Computed values

crystal	case	method	remark	thermochemical threshold energy at 0 K [eV]
F⁺ fragment ion production via e⁻ + SeF3 → SeF2 + F⁺ + 2e⁻ in the gas phase	-	CCSD(T)//ωB97X-D3(BJ)	not checked against measurements	19.92
electron-impact fragmentation of Pt(C2H4)(CO)2 gas into the anion Pt(C2H4)(CO)⁻ and the cation CO⁺	-	B2GP-PLYP-D3(BJ)//ωB97X-D3(BJ)	not checked against measurements	14.75
the gas-phase dissociative ionization e⁻ + SiH(SH) → SiH + SH⁺ + 2 e⁻	-	CCSD(T)//ωB97X-D3(BJ)	not checked against measurements	14.12
dissociative attachment of a free electron to an isolated FeH molecule to form Fe⁻ and H	-	PBE0-D3(BJ)//ωB97X-D3(BJ)	not checked against measurements	1.78
the gas-phase dissociative ionization e⁻ + SiH3(NMe2) → SiH3 + NMe2⁺ + 2 e⁻	-	B2GP-PLYP-D3(BJ)//ωB97X-D3(BJ)	not checked against measurements; a ground state's spin is unsure; the ion is taken intact, though it has a lower isomer	12.60
gas-phase ion-pair formation e⁻ + nPrNH2 → CH3CH2CHNH2⁺ + H⁻ + e⁻	parent molecule: propylamine	PBE0-D3(BJ)//ωB97X-D3(BJ)	not checked against measurements	8.71
dissociation of gas-phase GaCl3(PH3) on electron capture into neutral Cl and a loose fragment complex of overall formula GaCl2(PH3)⁻	-	CCSD(T)//ωB97X-D3(BJ)	not checked against measurements	1.62
Cl⁺ fragment ion production via e⁻ + InCl3(AsH3) → InCl2(AsH3) + Cl⁺ + 2e⁻ in the gas phase	-	ωB97M-V//ωB97X-D3(BJ)	not checked against measurements	16.90
gas-phase dissociative electron attachment e⁻ + AlMe2(OSiH3) → AlMe2⁻ + SiH3O	-	PBE0-D3(BJ)//ωB97X-D3(BJ)	not checked against measurements	4.86
gas-phase dissociative electron attachment e⁻ + SiMe3(NC4H8) → SiMe2(NC4H8) + CH3⁻	ligand: pyrrolidino	CCSD(T)//ωB97X-D3(BJ)	not checked against measurements	3.81
gas-phase dissociative attachment (e + Ge(OH)3 → OH⁻ + Ge(OH)2)	-	ωB97M-V//ωB97X-D3(BJ)	not checked against measurements	0.29
the gas-phase dissociative ionization e⁻ + CFI2 → CI2 + F⁺ + 2 e⁻	-	CCSD(T)//ωB97X-D3(BJ)	not checked against measurements	21.50
gas-phase ion-pair formation e⁻ + SiMe(NC4H8) → Si(NC4H8)⁺ + CH3⁻ + e⁻	ligand: pyrrolidino	ωB97M-V//ωB97X-D3(BJ)	not checked against measurements	9.21
Ga(O2CH)2⁺ + O2CH + 2e⁻ channel in electron ionization of gas-phase Ga(O2CH)3	-	PBE0-D3(BJ)//ωB97X-D3(BJ)	not checked against measurements	11.50
gas-phase dissociative ionization e⁻ + MgCl(OiPr) → Mg(OiPr) + Cl⁺ + 2 e⁻	-	PBE0-D3(BJ)//ωB97X-D3(BJ)	not checked against measurements	17.62
electron-impact fragmentation of SnCl4(PH3) gas into the anion SnCl4⁻ and the cation PH3⁺	-	r2SCAN-D4//ωB97X-D3(BJ)	not checked against measurements	7.22
the gas-phase dissociative ionization e⁻ + Ca(OH) → Ca + OH⁺ + 2 e⁻	-	ωB97M-V//ωB97X-D3(BJ)	not checked against measurements	16.89
gas-phase dissociative attachment (e + SnCl(OH)2 → OH⁻ + SnCl(OH))	-	ωB97M-V//ωB97X-D3(BJ)	not checked against measurements	0.04
Cl⁺ fragment ion production via e⁻ + SiCl2(NiPr2) → SiCl(NiPr2) + Cl⁺ + 2e⁻ in the gas phase	-	PBE0-D3(BJ)//ωB97X-D3(BJ)	not checked against measurements	15.84
gas-phase dissociative electron attachment e⁻ + Mg(thd) → Mg + thd⁻	thd: 2,2,6,6-tetramethyl-3,5-heptanedionato	ωB97M-V//ωB97X-D3(BJ)	not checked against measurements	0.36
gas-phase ion-pair formation e⁻ + Sn(CH2SiMe3)Cl3 → SnCl3⁻ + CH2SiMe3⁺ (rearranged) + e⁻	-	ωB97M-V//ωB97X-D3(BJ)	not checked against measurements	5.29
gas-phase dissociative electron attachment e⁻ + SnH3(OSiMe3) → SnH2(OSiMe3) + H⁻	-	B2GP-PLYP-D3(BJ)//ωB97X-D3(BJ)	not checked against measurements	2.56
dissociative attachment of a free electron to an isolated BiBr molecule to form Bi⁻ and Br	-	B2GP-PLYP-D3(BJ)//ωB97X-D3(BJ)	not checked against measurements	1.61
gas-phase ion-pair formation e⁻ + AlMe(tBu) → AlMe⁺ + tBu⁻ + e⁻	-	B2GP-PLYP-D3(BJ)//ωB97X-D3(BJ)	not checked against measurements	9.15
reaction SeO(OH)2(g) + e⁻ → Se(OH)2⁻(g) + O(g)	-	ωB97M-V//ωB97X-D3(BJ)	not checked against measurements	3.39
reaction CH2Br2(g) + e⁻ → CH2Br⁻(g) + Br(g)	-	PBE0-D3(BJ)//ωB97X-D3(BJ)	not checked against measurements	1.99
electron-induced heterolytic cleavage RuH2Cl → RuHCl⁺ + H⁻ in the gas phase	-	CCSD(T)//ωB97X-D3(BJ)	not checked against measurements; a species has a lower, rearranged form	10.26
gas-phase ion-pair formation e⁻ + Ru(PhEt) → Ru⁻ + PhEt⁺ + e⁻	PhEt: ethylbenzene	B2GP-PLYP-D3(BJ)//ωB97X-D3(BJ)	not checked against measurements; an atom's spin-orbit lowering may be too small	9.95
the gas-phase dissociative electron attachment e⁻ + C2F3Br → CFBr⁻ + CF2	parent molecule: bromotrifluoroethylene	r2SCAN-D4//ωB97X-D3(BJ)	not checked against measurements	2.25
gas-phase dissociative ionization e⁻ + iPrNH2 → iPr + NH2⁺ + 2 e⁻	parent molecule: isopropylamine	CCSD(T)//ωB97X-D3(BJ)	-	14.73
gas-phase dissociative ionization e⁻ + SiHEt2 → SiEt2⁺ + H + 2 e⁻	-	ωB97M-V//ωB97X-D3(BJ)	not checked against measurements	10.21
dissociative electron capture by gaseous NbCl4(NCO) to form the NbCl4⁻ anion and neutral NCO	-	r2SCAN-D4//ωB97X-D3(BJ)	not checked against measurements	0.89